Calculated properties

| Formula | Space group | Theory | ΔHf [eV atom⁻¹] | experiment |
|---|---|---|---|---|
| SnLi5 | Cmmm | r²SCAN | -0.30 | - |
| CuCN | R3m | HSE06 | 0.32 | CuCN (phase not stated): formation enthalpy = 96.2 kJ/mol (298 K) |